Crystal  Symmetry  Method  Average electron effective mass [mₑ]
NaPdF3  P21/m  r2SCAN meta-GGA  3.50
PN4H8At  P4/nbm, No. 125  r²SCAN+rVV10  0.38
protactinium molybdenum oxide (PaMoO5)  C2/c, No. 15  r2SCAN meta-GGA  4.40
francium silver uranium selenide (FrAgUSe3)  Cmcm, No. 63  r²SCAN+rVV10  2.60
Li4MnF7  P-1  r²SCAN+U  11.00
rubidium cobalt sulfide (RbCo5S8)  C2/m, No. 12  r2SCAN meta-GGA  2.00
potassium calcium titanium oxide (K2CaTiO4)  Pmn21, No. 31  r2SCAN meta-GGA  0.69
strontium actinium protactinium nitride (Sr2AcPaN4)  P2/m, No. 10  r2SCAN meta-GGA  0.53
barium lanthanum oxide (Ba3La4O9)  R3, No. 146  r2SCAN meta-GGA  0.72
Cm2Ti2O5S2  I4/mmm, No. 139  r2SCAN meta-GGA  0.94
LaPN2  C2/c, No. 15  r2SCAN meta-GGA  0.75
magnesium manganese chloride (MgMn5Cl12)  C2/m, No. 12  r²SCAN+U+rVV10  1.80